Relaxed structures from a DFT study of MoO2Cl adsorbed on Si-terminated Mo3Si(110) precovered with 8.9 O per nm²

They can include metastable forms and reference structures, such as a clean host or a free molecule. Learned potentials proposed many of the starting structures, and made any amorphous part.

A slab (ClMo49O14Si24), relaxed in rev-vdW-DF2 with the first 32 atoms held:
88
Lattice="11.9807 0 0 -3.9936 11.2955 0 0 0 22.5" pbc="T T F"
Si 5.99 0 6
Si 9.984 1.412 6
Si 1.997 2.824 6
Si 5.99 4.236 6
Si -1.997 5.648 6
Si 1.997 7.06 6
Si 5.99 8.472 6
Si -1.997 9.884 6
Mo 0.499 0.706 6.865
Mo 3.494 0.706 6.865
Mo -0.499 3.53 6.865
Mo 8.486 3.53 6.865
Mo 4.493 6.354 6.865
Mo 7.488 6.354 6.865
Mo 0.499 9.178 6.865
Mo 3.494 9.178 6.865
Mo 7.987 0.706 7.729
Mo 5.99 2.118 7.729
Mo 3.994 3.53 7.729
Mo 1.997 4.942 7.729
Mo 0 6.354 7.729
Mo -1.997 7.766 7.729
Mo 7.987 9.178 7.729
Mo 5.99 10.589 7.729
Mo 1.498 2.118 8.594
Mo 10.483 2.118 8.594
Mo 6.489 4.942 8.594
Mo 9.485 4.942 8.594
Mo 2.496 7.766 8.594
Mo 5.491 7.766 8.594
Mo -1.498 10.589 8.594
Mo 1.498 10.589 8.594
Si 3.995 5.642 9.45
Si 8 7.057 9.425
Si 11.973 0.007 9.471
Si 4.003 1.414 9.471
Si 7.994 2.828 9.451
Si -0.002 4.253 9.456
Si 0.026 8.488 9.488
Si 3.987 9.891 9.46
Mo 6.547 0.749 10.332
Mo 2.554 3.532 10.325
Mo 5.501 3.49 10.342
Mo -1.45 6.406 10.315
Mo -2.497 9.129 10.329
Mo 6.563 9.191 10.304
Mo 9.456 0.638 10.379
Mo 1.522 6.293 10.378
Mo 9.864 3.577 11.146
Mo 5.937 6.376 11.103
Mo 4.003 7.839 11.14
Mo 1.913 0.77 11.178
Mo -0.095 2.185 11.154
Mo 7.895 5.038 11.179
Mo 1.974 9.204 11.237
Mo -0.052 10.687 11.189
Mo 0.385 4.859 12.028
Mo 7.457 2.261 12.136
Mo 3.6 4.935 12.148
Mo 8.433 7.773 12.124
Mo 7.476 10.628 12.104
Mo 4.512 2.155 12.166
Mo -0.507 7.778 12.168
Mo 4.618 10.567 12.239
Si 2.018 2.776 12.726
Si -1.921 5.591 12.718
Si 2.166 7.032 12.749
Si 6.042 8.483 12.747
Si -1.929 9.887 12.727
Si 2.086 11.204 12.734
Si 10.105 1.496 12.766
Si 6.078 4.461 12.976
O 9.21 2.795 13.237
O 0.497 3.135 13.248
O 8.546 5.954 13.214
O 1.244 8.316 13.229
O -2.774 11.201 13.238
O 4.572 0.305 13.252
O 6.02 2.876 13.544
O 10.1 0.098 13.639
O 7.398 0.464 13.557
O 3.327 3.272 13.605
O -0.58 6.067 13.578
O -2.017 8.483 13.598
O 2.942 6.152 13.934
Mo 4.901 6.656 13.879
O 6.172 5.409 14.402
Cl 4.431 8.127 15.605

A slab (ClMo49O14Si24), relaxed in rev-vdW-DF2 with the first 32 atoms held:
88
Lattice="11.9807 0 0 -3.9936 11.2955 0 0 0 22.5" pbc="T T F"
Si 5.99 0 6
Si 9.984 1.412 6
Si 1.997 2.824 6
Si 5.99 4.236 6
Si -1.997 5.648 6
Si 1.997 7.06 6
Si 5.99 8.472 6
Si -1.997 9.884 6
Mo 0.499 0.706 6.865
Mo 3.494 0.706 6.865
Mo -0.499 3.53 6.865
Mo 8.486 3.53 6.865
Mo 4.493 6.354 6.865
Mo 7.488 6.354 6.865
Mo 0.499 9.178 6.865
Mo 3.494 9.178 6.865
Mo 7.987 0.706 7.729
Mo 5.99 2.118 7.729
Mo 3.994 3.53 7.729
Mo 1.997 4.942 7.729
Mo 0 6.354 7.729
Mo -1.997 7.766 7.729
Mo 7.987 9.178 7.729
Mo 5.99 10.589 7.729
Mo 1.498 2.118 8.594
Mo 10.483 2.118 8.594
Mo 6.489 4.942 8.594
Mo 9.485 4.942 8.594
Mo 2.496 7.766 8.594
Mo 5.491 7.766 8.594
Mo -1.498 10.589 8.594
Mo 1.498 10.589 8.594
Si 8 2.808 9.447
Si -0.007 4.245 9.445
Si 8.001 7.079 9.434
Si 0.001 0.005 9.464
Si 3.995 1.42 9.476
Si 4.003 5.646 9.458
Si 0.023 8.483 9.488
Si 3.99 9.892 9.464
Mo 6.547 0.743 10.326
Mo 2.542 3.549 10.322
Mo 5.492 3.488 10.333
Mo -1.458 6.399 10.278
Mo 6.561 9.207 10.322
Mo 9.468 0.635 10.364
Mo 1.501 6.281 10.392
Mo -2.494 9.12 10.36
Mo 7.906 5.03 11.123
Mo 3.985 7.828 11.119
Mo 1.889 0.77 11.168
Mo -0.115 2.197 11.153
Mo 9.844 3.588 11.159
Mo 5.96 6.414 11.158
Mo 1.964 9.209 11.225
Mo -0.052 10.69 11.174
Mo 0.258 4.9 12.05
Mo 7.449 2.246 12.133
Mo 3.605 4.932 12.144
Mo 7.515 10.667 12.13
Mo 4.5 2.171 12.156
Mo -0.516 7.736 12.153
Mo 8.518 7.802 12.204
Mo 4.563 10.571 12.216
Si 10.073 1.464 12.75
Si 1.98 2.81 12.705
Si 9.796 5.692 12.731
Si 2.156 7.049 12.733
Si 2.057 11.211 12.731
Si 5.912 8.479 12.814
Si -1.824 9.943 12.757
Si 6.167 4.514 12.98
O 0.457 3.151 13.242
O 1.228 8.321 13.226
O -2.73 11.226 13.244
O 4.55 0.323 13.257
O 9.197 2.754 13.257
O 6.029 2.925 13.52
O -0.722 6.001 13.546
O 7.386 8.974 13.501
O 10.064 0.054 13.615
O 7.369 0.461 13.558
O 3.305 3.269 13.586
O -1.909 8.535 13.618
O 2.87 6.112 13.908
Mo 4.847 6.603 13.917
O 6.239 5.461 14.405
Cl 4.393 8.031 15.677

A slab (ClMo49O14Si24), relaxed in rev-vdW-DF2 with the first 32 atoms held:
88
Lattice="11.9807 0 0 -3.9936 11.2955 0 0 0 22.5" pbc="T T F"
Si 5.99 0 6
Si 9.984 1.412 6
Si 1.997 2.824 6
Si 5.99 4.236 6
Si -1.997 5.648 6
Si 1.997 7.06 6
Si 5.99 8.472 6
Si -1.997 9.884 6
Mo 0.499 0.706 6.865
Mo 3.494 0.706 6.865
Mo -0.499 3.53 6.865
Mo 8.486 3.53 6.865
Mo 4.493 6.354 6.865
Mo 7.488 6.354 6.865
Mo 0.499 9.178 6.865
Mo 3.494 9.178 6.865
Mo 7.987 0.706 7.729
Mo 5.99 2.118 7.729
Mo 3.994 3.53 7.729
Mo 1.997 4.942 7.729
Mo 0 6.354 7.729
Mo -1.997 7.766 7.729
Mo 7.987 9.178 7.729
Mo 5.99 10.589 7.729
Mo 1.498 2.118 8.594
Mo 10.483 2.118 8.594
Mo 6.489 4.942 8.594
Mo 9.485 4.942 8.594
Mo 2.496 7.766 8.594
Mo 5.491 7.766 8.594
Mo -1.498 10.589 8.594
Mo 1.498 10.589 8.594
Si -0.025 4.245 9.445
Si 3.996 5.636 9.442
Si 8.003 7.051 9.447
Si 4.008 9.893 9.448
Si 3.992 1.412 9.482
Si 7.989 2.828 9.463
Si 0.019 8.474 9.472
Si 7.985 11.291 9.463
Mo 6.542 0.746 10.333
Mo 2.528 3.537 10.318
Mo 5.483 3.495 10.342
Mo 1.506 6.264 10.323
Mo -2.497 9.109 10.331
Mo 6.563 9.19 10.33
Mo 9.472 0.634 10.361
Mo -1.442 6.415 10.352
Mo 5.902 6.395 11.136
Mo 3.964 7.826 11.115
Mo 1.889 0.728 11.175
Mo -0.097 2.169 11.151
Mo 9.851 3.577 11.153
Mo 7.882 5.055 11.2
Mo 1.984 9.228 11.162
Mo -0.041 10.641 11.194
Mo 0.36 4.829 12.011
Mo 4.474 2.153 12.15
Mo 7.439 2.245 12.134
Mo 3.527 4.997 12.133
Mo -0.415 7.686 12.231
Mo 8.401 7.783 12.155
Mo 4.571 10.57 12.196
Mo 7.507 10.609 12.155
Si 10.083 1.461 12.738
Si 2.005 2.775 12.708
Si -1.966 5.562 12.746
Si 2.003 7.188 12.681
Si -1.851 9.848 12.725
Si 5.884 8.461 12.829
Si 2.031 11.117 12.777
Si 6.027 4.47 12.972
O 9.195 2.757 13.233
O 0.479 3.1 13.236
O 8.507 5.949 13.248
O -2.708 11.153 13.242
O 4.536 0.33 13.257
O 7.353 0.442 13.537
O 5.988 2.874 13.514
O 7.347 8.954 13.541
O 10.066 0.064 13.617
O 3.299 3.301 13.591
O -0.616 5.979 13.617
O -1.923 8.432 13.576
O 2.755 6.204 13.83
Mo 4.755 6.606 13.897
O 6.056 5.386 14.417
Cl 4.23 8.076 15.616

A slab (ClMo49O14Si24), relaxed in rev-vdW-DF2 with the first 32 atoms held:
88
Lattice="11.9807 0 0 -3.9936 11.2955 0 0 0 22.5" pbc="T T F"
Si 5.99 0 6
Si 9.984 1.412 6
Si 1.997 2.824 6
Si 5.99 4.236 6
Si -1.997 5.648 6
Si 1.997 7.06 6
Si 5.99 8.472 6
Si -1.997 9.884 6
Mo 0.499 0.706 6.865
Mo 3.494 0.706 6.865
Mo -0.499 3.53 6.865
Mo 8.486 3.53 6.865
Mo 4.493 6.354 6.865
Mo 7.488 6.354 6.865
Mo 0.499 9.178 6.865
Mo 3.494 9.178 6.865
Mo 7.987 0.706 7.729
Mo 5.99 2.118 7.729
Mo 3.994 3.53 7.729
Mo 1.997 4.942 7.729
Mo 0 6.354 7.729
Mo -1.997 7.766 7.729
Mo 7.987 9.178 7.729
Mo 5.99 10.589 7.729
Mo 1.498 2.118 8.594
Mo 10.483 2.118 8.594
Mo 6.489 4.942 8.594
Mo 9.485 4.942 8.594
Mo 2.496 7.766 8.594
Mo 5.491 7.766 8.594
Mo -1.498 10.589 8.594
Mo 1.498 10.589 8.594
Si 8 2.808 9.447
Si -0.007 4.245 9.445
Si 8.001 7.078 9.434
Si 0.001 0.005 9.464
Si 3.995 1.42 9.476
Si 4.002 5.646 9.458
Si 0.023 8.483 9.488
Si 3.99 9.892 9.464
Mo 6.547 0.743 10.326
Mo 2.542 3.549 10.322
Mo 5.492 3.488 10.333
Mo -1.458 6.399 10.278
Mo 6.561 9.207 10.322
Mo 9.468 0.635 10.364
Mo 1.501 6.281 10.391
Mo -2.494 9.12 10.36
Mo 7.906 5.03 11.123
Mo 3.984 7.828 11.119
Mo 1.889 0.77 11.168
Mo -0.115 2.197 11.153
Mo 9.843 3.587 11.159
Mo 5.96 6.414 11.158
Mo 1.964 9.209 11.225
Mo -0.051 10.689 11.174
Mo 0.258 4.9 12.05
Mo 7.449 2.245 12.133
Mo 3.605 4.932 12.145
Mo 7.515 10.667 12.13
Mo 4.5 2.171 12.156
Mo -0.516 7.736 12.153
Mo 8.517 7.802 12.204
Mo 4.563 10.571 12.216
Si 10.073 1.463 12.75
Si 1.98 2.81 12.705
Si 9.796 5.691 12.731
Si 2.155 7.048 12.733
Si 2.057 11.21 12.73
Si 5.913 8.479 12.814
Si -1.825 9.942 12.757
Si 6.166 4.514 12.979
O 0.457 3.151 13.242
O 1.228 8.32 13.227
O -2.73 11.225 13.244
O 4.55 0.323 13.257
O 9.197 2.753 13.257
O 6.028 2.924 13.52
O -0.722 6.001 13.546
O 7.386 8.974 13.501
O 10.063 0.053 13.615
O 7.369 0.461 13.558
O 3.305 3.268 13.587
O -1.909 8.535 13.618
O 2.871 6.112 13.908
Mo 4.847 6.602 13.917
O 6.24 5.46 14.403
Cl 4.397 8.027 15.68

A slab (ClMo49O14Si24), relaxed in rev-vdW-DF2 with the first 32 atoms held:
88
Lattice="11.9807 0 0 -3.9936 11.2955 0 0 0 22.5" pbc="T T F"
Si 5.99 0 6
Si 9.984 1.412 6
Si 1.997 2.824 6
Si 5.99 4.236 6
Si -1.997 5.648 6
Si 1.997 7.06 6
Si 5.99 8.472 6
Si -1.997 9.884 6
Mo 0.499 0.706 6.865
Mo 3.494 0.706 6.865
Mo -0.499 3.53 6.865
Mo 8.486 3.53 6.865
Mo 4.493 6.354 6.865
Mo 7.488 6.354 6.865
Mo 0.499 9.178 6.865
Mo 3.494 9.178 6.865
Mo 7.987 0.706 7.729
Mo 5.99 2.118 7.729
Mo 3.994 3.53 7.729
Mo 1.997 4.942 7.729
Mo 0 6.354 7.729
Mo -1.997 7.766 7.729
Mo 7.987 9.178 7.729
Mo 5.99 10.589 7.729
Mo 1.498 2.118 8.594
Mo 10.483 2.118 8.594
Mo 6.489 4.942 8.594
Mo 9.485 4.942 8.594
Mo 2.496 7.766 8.594
Mo 5.491 7.766 8.594
Mo -1.498 10.589 8.594
Mo 1.498 10.589 8.594
Si 11.963 0.035 9.447
Si 8.002 7.072 9.439
Si 4.023 1.429 9.482
Si 7.999 2.811 9.46
Si -0.022 4.213 9.512
Si 3.989 5.649 9.475
Si 0.02 8.486 9.484
Si 3.98 9.896 9.458
Mo 6.491 0.738 10.331
Mo 9.469 0.665 10.334
Mo 5.492 3.514 10.334
Mo 2.532 3.579 10.341
Mo -1.47 6.446 10.311
Mo -2.544 9.153 10.335
Mo 6.544 9.21 10.255
Mo 1.44 6.304 10.388
Mo 2.011 0.745 11.026
Mo 8.008 4.994 11.104
Mo 6.021 6.389 11.142
Mo 4.031 7.808 11.115
Mo 9.934 3.455 11.216
Mo 2.014 9.165 11.225
Mo -0.07 10.551 11.191
Mo 0.018 2.136 11.395
Mo 7.631 10.55 12.011
Mo 4.522 2.195 12.145
Mo 7.445 2.207 12.092
Mo 3.636 4.932 12.123
Mo 0.355 4.958 12.148
Mo 4.517 10.569 12.083
Mo -0.527 7.823 12.175
Mo 8.504 7.951 12.208
Si 9.899 5.639 12.706
Si 5.98 8.599 12.706
Si 2.022 7.12 12.84
Si 2.03 11.14 12.845
Si 9.858 1.11 12.937
Si 6.37 4.566 12.994
O -0.665 9.723 13.134
O 11.47 1.052 13.187
O 9.242 2.617 13.197
O 0.742 3.183 13.168
Si 2.078 2.168 13.263
Si -1.955 10.767 13.284
O 7.394 0.483 13.528
O 4.732 0.607 13.46
O 6.093 2.987 13.476
O 3.32 3.244 13.55
O -2.08 7.113 13.542
O 0.59 6.623 13.567
O -3.229 9.72 13.58
O 3.109 6.246 13.812
Mo 5.042 6.675 13.83
O 2.046 0.827 14.281
O 6.373 5.49 14.42
Cl 4.618 8.171 15.569

A slab (Mo48O12Si24), relaxed in rev-vdW-DF2 with the first 32 atoms held:
84
Lattice="11.9807 0 0 -3.9936 11.2955 0 0 0 22.5" pbc="T T F"
Si 5.99 0 6
Si 9.984 1.412 6
Si 1.997 2.824 6
Si 5.99 4.236 6
Si -1.997 5.648 6
Si 1.997 7.06 6
Si 5.99 8.472 6
Si -1.997 9.884 6
Mo 0.499 0.706 6.865
Mo 3.494 0.706 6.865
Mo -0.499 3.53 6.865
Mo 8.486 3.53 6.865
Mo 4.493 6.354 6.865
Mo 7.488 6.354 6.865
Mo 0.499 9.178 6.865
Mo 3.494 9.178 6.865
Mo 7.987 0.706 7.729
Mo 5.99 2.118 7.729
Mo 3.994 3.53 7.729
Mo 1.997 4.942 7.729
Mo 0 6.354 7.729
Mo -1.997 7.766 7.729
Mo 7.987 9.178 7.729
Mo 5.99 10.589 7.729
Mo 1.498 2.118 8.594
Mo 10.483 2.118 8.594
Mo 6.489 4.942 8.594
Mo 9.485 4.942 8.594
Mo 2.496 7.766 8.594
Mo 5.491 7.766 8.594
Mo -1.498 10.589 8.594
Mo 1.498 10.589 8.594
Si -0.013 0.038 9.448
Si 8.005 7.081 9.44
Si 3.995 9.893 9.449
Si 4.023 1.403 9.479
Si 8.005 2.814 9.461
Si -0.032 4.198 9.519
Si 3.988 5.652 9.452
Si 0 8.503 9.489
Mo 6.51 0.748 10.325
Mo 5.482 3.485 10.288
Mo 2.542 3.585 10.347
Mo 1.421 6.302 10.327
Mo -1.46 6.439 10.315
Mo 6.536 9.217 10.256
Mo 9.476 0.65 10.353
Mo -2.54 9.147 10.356
Mo 2.013 0.736 11.049
Mo 8 4.999 11.11
Mo 6.027 6.424 11.142
Mo 4.004 7.785 11.142
Mo 9.916 3.449 11.244
Mo 2.019 9.169 11.164
Mo -0.044 10.581 11.299
Mo 0.021 2.138 11.412
Mo 7.651 10.527 12.024
Mo 4.516 2.21 12.146
Mo 7.435 2.195 12.136
Mo 0.41 4.949 12.147
Mo 3.563 4.932 12.075
Mo 4.543 10.518 12.115
Mo -0.464 7.792 12.18
Mo 8.483 7.909 12.223
Si 6.058 4.402 12.681
Si 9.948 5.626 12.69
Si 2.088 6.979 12.733
Si 5.984 8.512 12.69
Si 2.119 11.113 12.777
Si 9.862 1.089 12.939
O 4.673 0.437 13.24
O 11.474 1.027 13.2
O 9.243 2.594 13.218
O 0.726 3.161 13.189
O -0.7 9.662 13.161
Si 2.064 2.147 13.276
Si -1.973 10.731 13.314
O -2.058 7.09 13.539
O 7.385 0.491 13.585
O 6.073 2.969 13.555
O 3.296 3.23 13.567
O 0.682 6.663 13.612
O -3.26 9.703 13.617
O 2.064 0.8 14.299
